DFT results

the a-La$_{0.6}$P$_{0.4}$O$_{1.9}$–4H-SiC interface was studied in r2SCAN with hybrid band edges (remark: a learned potential made the glass), where its hole barrier from 4H-SiC into La$_{0.6}$P$_{0.4}$O$_{1.9}$ equals 1.83 eV.